First-principles data

formula	symmetry	theory	result
MgTi2	I4/mmm	DFT (r2SCAN)	wavelength (dip in reflectance) 620 nm; reflectance (dip in reflectance) 58 %
PdCuCl6	C2/m, #12	r2SCAN+rVV10	volume 21.5 Å³/atom